DFT results

Compound, Case, Method, Remark, ΔH_rxn(298 K) [eV]
the reaction 1/2 [RhCl(PF3)2]2(g) + 1/4 [AlH(CH3)2]2(g) → Rh(s) + 1/2 Al(CH3)Cl2(g) + 2 PF3(g) + 1/2 CH4(g), -, ωB97M(2) with measured sublimation enthalpies, the same calculation in ωB97M-V missed its lab check, -0.18
the reaction Ir(EtCp)(chd)(g) + 69/2 O3(g) → Ir(s) + 13 CO2(g) + 69/2 O2(g) + 17/2 H2O(g), "chd: 1,3-cyclohexadiene", CCSD(T) with measured sublimation enthalpies, -, -127.84
reaction NbF5(g) + Si2Cl6(g) + 11/2 H2(g) → NbSi2(s) + 6 HCl(g) + 5 HF(g), -, ωB97M(2) with measured sublimation enthalpies and rev-vdW-DF2's formation energy of the solid, the same calculation in ωB97M-V missed its lab check, 6.55
reaction Mo((CH3)3CN)2Cl2(g) + 2 HCHO(g) → Mo(s) + 3/2 CH3C(CH2)CH3(g) + 2 HCN(g) + 2 CO(g) + 3 H2(g) + 2 HCl(g), -, ωB97M-V with measured sublimation enthalpies, this method missed its lab check, 3.76
reaction Ru(cod)(CO)3(g) + 8 (CH3)2NNH2(g) → Ru(s) + 8 CH3NCH2(g) + 8 HCN(g) + 3 CO(g) + 14 H2(g), "cod: 1,5-cyclooctadiene", CCSD(T) with measured sublimation enthalpies, -, 11.16
reaction MoO2Cl2(g) + 5 SiH2I2(g) → MoSi2(s) + SiCl2(g) + 2 SiO(g) + 5 H2(g) + 5 I2(g), -, ωB97M(2) with measured sublimation enthalpies and rev-vdW-DF2's formation energy of the solid, the same calculation in ωB97M-V missed its lab check, 7.91
reaction Ni(CH2CHCH2)Cp(g) + Si2H6(g) → NiSi2(s) + CpH(g) + CH3CHCH2(g) + 2 H2(g), -, ωB97M-V with measured sublimation enthalpies and rev-vdW-DF2's formation energy of the solid, this method missed its lab check, -3.11
the reaction RuH2(PF3)4(g) + SiH3N(CH3)2(g) → RuSi(s) + 4 PF3(g) + CH3NCH2(g) + 3 H2(g), -, ωB97M(2) with measured sublimation enthalpies and rev-vdW-DF2's formation energy of the solid, the same calculation in ωB97M-V missed its lab check, 2.60
reaction Ir(C2H4)2Cp(g) + 1/2 [Al(N(CH3)2)3]2(g) → IrAl(s) + 2/3 CpH(g) + 3 CH3NCH2(g) + 8/3 C2H4(g) + 1/3 CH4(g), -, ωB97M-V with measured sublimation enthalpies and rev-vdW-DF2's formation energy of the solid, this method missed its lab check, 3.15
"reaction TiF4(g) + 8 SiHCl3(g) → TiSi2(s) + 4 SiCl4(g) + 2 SiF2(g) + 8 HCl(g), per TiF4 consumed", -, ωB97M(2) with measured sublimation enthalpies and rev-vdW-DF2's formation energy of the solid, the same calculation in ωB97M-V missed its lab check, 7.40
the reaction 1/2 Co2(CO)8(g) + 4 SiH2I2(g) → CoSi2(s) + 2 SiI4(g) + 4 CO(g) + 4 H2(g), -, ωB97M(2) with measured sublimation enthalpies and rev-vdW-DF2's formation energy of the solid, the same calculation in ωB97M-V missed its lab check, 2.48
the reaction PtCl2(CO)2(g) + 2 SiH3N(CH3)2(g) → PtSi(s) + 2 CH3NCH2(g) + SiCl2(g) + 2 CO(g) + 4 H2(g), -, ωB97M(2) with measured sublimation enthalpies and rev-vdW-DF2's formation energy of the solid, the same calculation in ωB97M-V missed its lab check, 1.70
the reaction WCl6(g) + 5 SiH3CH3(g) → WSi2(s) + 3 SiCl2(g) + 15/2 H2(g) + 5 CH3(g), -, ωB97M(2) with measured sublimation enthalpies and rev-vdW-DF2's formation energy of the solid, the same calculation in ωB97M-V missed its lab check, 9.55
reaction 6 Al(N(CH3)2)3(g) + TiCpCl3(g) → Al3Ti(s) + 3 AlCl(g) + 18 CH3NCH2(g) + 5/2 C2H2(g) + 9 H2(g), -, ωB97M-V with measured sublimation enthalpies and rev-vdW-DF2's formation energy of the solid, this method missed its lab check, 33.59
reaction 3 MoBr4(g) + 7/2 SiH2I2(g) → Mo3Si(s) + 5/2 SiBr2(g) + 7 HBr(g) + 7 I(g), -, CCSD(T) with measured sublimation enthalpies and rev-vdW-DF2's formation energy of the solid, -, 10.25
reaction 6 Al(C2H5)3(g) + 1/2 [ScBr3]2(g) → Al3Sc(s) + 3 Al(C2H5)2Br(g) + 6 C2H4(g) + 6 C2H6(g), -, ωB97M-V with measured sublimation enthalpies and rev-vdW-DF2's formation energy of the solid, this method missed its lab check, 0.66
the reaction 2 Co(CO)3(NO)(g) + 1/2 Si2Cl6(g) + 13/2 H2(g) → Co2Si(s) + 6 CO(g) + 3 HCl(g) + 2 NH3(g) + 2 H2O(g), -, ωB97M(2) with measured sublimation enthalpies and rev-vdW-DF2's formation energy of the solid, the same calculation in ωB97M-V missed its lab check, 1.42
the reaction Ru(CO)5(g) + 6 Al(C2H5)3(g) → RuAl6(s) + 9 C2H4(g) + 9 C2H6(g) + 5 CO(g), -, ωB97M(2) with measured sublimation enthalpies and rev-vdW-DF2's formation energy of the solid, the same calculation in ωB97M-V missed its lab check, 1.64
reaction 3 Rh(acac)3(g) + 4 SiH4(g) → Rh3Si4(s) + 9 CH3CCH(g) + 9 CH2CO(g) + 7/2 H2(g) + 9 H2O(g), acac: acetylacetonate, ωB97M(2) with measured sublimation enthalpies and rev-vdW-DF2's formation energy of the solid, the same calculation in ωB97M-V missed its lab check, 19.11